Simulation summary

Formula  Space group  System  Theory  Remark  Result
(0001)-oriented Fe2Al surface  P-3m1, no. 164  half a plane of Al termination above Fe  r²SCAN  -  vacuum work function 4.29 eV
BaSn2O3  C2/c  In on Sn's site  r²SCAN with HSE06 band edges  -  spectral width of the emission at T = 300 K (e⁻ capture, initial q = 0) 0.38 eV
SrZn2(AsO4)2  P21/c  Sr vacancy  r²SCAN with HSE06 band edges  further charges may be stable  spectral width of the emission at T = 300 K (e⁻ capture, initial q = -1) 0.71 eV
(100)-oriented Sc4HfAg3 surface  P4/mmm, no. 123  HfAg2 (out of HfAg3) termination above 4 Sc  r²SCAN  -  vacuum work function 3.69 eV
diamond-cubic Ge  Fd-3m  Bi on Ge's site next to interstitial O  r²SCAN  -  pairing energy (positive if bound) for (Bi_Ge–O_i)^{+} from Bi_Ge^{+} + O_i^{0} -0.03 eV
Cs3AsS4  Pnma, no. 62  S self-interstitial (S_i)  r²SCAN+rVV10 with HSE06 band edges  -  (-/2-) charge transition level above the VBM 3.14 eV; (-/2-) charge transition level below the CBM 0.33 eV
SrSn0.375Zr0.625O3  I4/mcm, no. 140  substitutionally disordered alloy  r²SCAN  The cell didn't keep the structure that is given, since the atoms of one kind of site moved 0.33 Å together, so its values are those of a distorted form  mean bond length dav(Zr–O) 2.09 Å; mean bond length dav(Sn–O) 2.07 Å
(102)-oriented Pb2As3O6Br surface  P21/m, no. 11  Pb termination above O, from the bulk band edges  r²SCAN  -  IP 5.68 eV
Bi2OS2  P4/nmm  Bi migration by the vacancy mechanism, charge: 3, path: the easiest  r²SCAN+rVV10 on a learned potential's paths  -  activation energy for migration 0.67 eV
GeO  Pca21, no. 29  As substitutional on Ge (AsGe), in the growth that favours it most  r²SCAN+rVV10 with HSE06 band edges  further charges may be stable  energy of formation for net charge +1 with the electron chemical potential at the VBM 0.55 eV; energy of formation for net charge 0 with the electron chemical potential at the VBM 2.10 eV; energy of formation for net charge -1 with the electron chemical potential at the VBM 3.56 eV; energy of formation for net charge -2 with the electron chemical potential at the VBM 5.39 eV; energy of formation for net charge -3 with the electron chemical potential at the VBM 6.67 eV
β-Si3N4  -  As at an interstitial site (As_i)  r²SCAN with HSE06 band edges  further charges may be stable  spectral width of the emission at T = 300 K (e⁻ capture, initial q = +1) 0.69 eV
SiSeS  Cmmm  N on S's site  r²SCAN+rVV10 with HSE06 band edges  further charges may be stable  E_ZPL (electron capture, initial charge 0) 1.76 eV; E_rel (e⁻ capture at q = 0) 0.29 eV; mean energy of the phonons coupled to electron capture by a center of charge 0 80 meV; classical ΔEb for nonradiative electron capture at charge 0 1.84 eV; luminescence peak if a centre of charge 0 captures an electron radiatively 1.47 eV; spectral width of the emission at T = 300 K (e⁻ capture, initial q = 0) 0.38 eV
Ba3SnP3  P21/c, no. 14  C substitutional on P (CP), site 4e at 0.17 0.13 0.43  HSE06  -  (+/0) charge transition level above the VBM 0.22 eV; donor ionization energy (+/0) 1.16 eV; acceptor ionization energy (0/-) 0.38 eV; (0/-) charge transition level below the CBM 1.00 eV
(0001)-oriented BaIn2P2 surface  P63/mmc, no. 194  In termination above P, from the bulk band edges  r²SCAN+rVV10  -  IP 4.46 eV
(11-3)-oriented La2MgIrO6 surface  P21/c, no. 14  O termination above 3 O  r²SCAN  -  direction-averaged surface stress (tensile positive) 0.6 N/m
nowackiite (Cu6Zn3As4S12)  -  As on the Zn site (AsZn)  HSE06  further charges may be stable  (+/-) charge transition level above the VBM 0.63 eV; (+/-) charge transition level below the CBM 1.01 eV
(100)-oriented Ba7In2Se6F8 surface  C2/m, no. 12  Se termination above Se, BaIn, Ba, F, F and Se  r²SCAN  -  perpendicular relaxation of the outermost selenium atoms away from the slab's central plane -0.11 Å
(101)-oriented ZnAl2GeN4 surface  I-42m, no. 121  half a plane of Zn termination above N  r²SCAN  -  ESS − EV (filled surface states) 1.26 eV; unoccupied surface-state position below the conduction band edge 1.06 eV; direction-averaged surface stress (tensile positive) -0.7 N/m
SrCuSeF  P4/nmm  F vacancy  r²SCAN with HSE06 band edges  -  number of unpaired electrons in the +1 charge state 0.00; number of unpaired electrons in the 0 charge state 1
pyrite-type MgSe2  -  vacancy on the Se sublattice (VSe)  DD-RSH-CAM  further charges may be stable  (0/2-) charge transition level above the VBM 2.37 eV; (0/2-) charge transition level below the CBM 0.66 eV
(011)-oriented NiRu3Al4 surface  Pmmm, no. 47  RuAl termination above RuAl and RuAl  r²SCAN  -  vacuum work function 4.20 eV
TlFe2Se2  Cmcm  (010) surface, ending in Tl over Se  r²SCAN  -  perpendicular relaxation of the outermost thallium atoms away from the slab's central plane -0.45 Å
β-Ga2O3  C2/m  Fe on Ga's site next to Si on Ga's site  r²SCAN  -  pairing energy (positive if bound) for (Fe_Ga–Si_Ga)^{2+} from Fe_Ga^{+} + Si_Ga^{+} -0.30 eV; pairing energy (positive if bound) for (Fe_Ga–Si_Ga)^{+} from Fe_Ga^{0} + Si_Ga^{+} 0.04 eV; pairing energy (positive if bound) for (Fe_Ga–Si_Ga)^{0} from Fe_Ga^{-} + Si_Ga^{+} 0.43 eV
(001)-oriented Ti3TaO8 surface  P2, no. 3  2 O termination above Ti, Ti, 2 O, 2 O and Ti, from the bulk band edges  HSE06  -  E_vac − E_CBM 4.21 eV
CdO  Fm-3m, no. 225  Cl substitutional on O (ClO)  r²SCAN with HSE06 band edges  -  (+/0) charge transition level above the VBM 0.89 eV; donor ionization energy (+/0) 0.01 eV
Ca3WO6  R-3, no. 148  Ni substitutional on W (NiW), site 3a at 0 0 0  DD-RSH-CAM  -  (2-/3-) charge transition level above the VBM 3.59 eV; (2-/3-) charge transition level below the CBM 2.86 eV; (3-/4-) charge transition level above the VBM 4.55 eV; (3-/4-) charge transition level below the CBM 1.89 eV
Sr3SiO  Pnma  (100) surface, ending in 2 Sr over Si  r²SCAN+rVV10  -  computed Eg(surface) 0.11 eV
RbBiCr4O14  P21/c  Pb on Bi's site  r²SCAN with HSE06 band edges  -  E_ZPL (electron capture, initial charge 0) 2.24 eV; E_rel (e⁻ capture at q = 0) 0.85 eV; mean energy of the phonons coupled to electron capture by a center of charge 0 65 meV; S (Huang–Rhys, lower bound) for e⁻ capture at q = 0 13.1; classical ΔEb for nonradiative electron capture at charge 0 0.57 eV; luminescence peak if a centre of charge 0 captures an electron radiatively 1.39 eV
Ag25Bi3O18  P-3, no. 147  H at an interstitial site (H_i)  r²SCAN with HSE06 band edges  further charges may be stable  (+/-) charge transition level above the VBM 0.99 eV; (+/-) charge transition level below the CBM 0.11 eV
Cs3ZnH5  I4/mcm, no. 140  vacancy on the H sublattice (VH), site 4c at 0 0 0, in equilibrium with the phases into which the crystal would decompose  r²SCAN with HSE06 band edges  further charges may be stable  energy of formation for net charge +1 with the electron chemical potential at the VBM -1.87 eV; energy of formation for net charge 0 with the electron chemical potential at the VBM 0.51 eV; energy of formation for net charge -1 with the electron chemical potential at the VBM 4.36 eV
chalcopyrite BeGeAs2  -  Ge on the As site (GeAs)  r²SCAN with HSE06 band edges  -  E_ZPL (electron capture, initial charge 0) 1.06 eV; E_rel (e⁻ capture at q = 0) 0.16 eV; mean energy of the phonons coupled to electron capture by a center of charge 0 51 meV; S (Huang–Rhys, lower bound) for e⁻ capture at q = 0 3.2; classical ΔEb for nonradiative electron capture at charge 0 1.26 eV; luminescence peak if a centre of charge 0 captures an electron radiatively 0.90 eV
Ta4Rh5  I4/mmm  (301) surface, ending in Ta over Ta2Rh5  r²SCAN  -  perpendicular relaxation of the outermost tantalum atoms away from the slab's central plane 0.08 Å